Computed values

clean La₂O₃(0001) (hexagonal polymorph), etch step *OH + *OH → *O + H2O(g) (H2O forming from OH and a neighbouring OH; once the site has reacted with 2 HCl), cell area 1.20 nm² by r2SCAN+rVV10 (remark: not checked against measurements; other bonds change too; the initial surface may have a lower form) => activation barrier 0.93 eV, reverse barrier (from the adsorbed products) 0.25 eV, overall barrier (largest rise from any state to a later one, desorption included) 1.43 eV
surface reaction HCOO_ads → CO₂_ads + H_ads on single-crystal Pt(111) by RPBE//rev-vdW-DF2 (remark: not checked against measurements) => reaction energy (each species adsorbed separately) -0.78 eV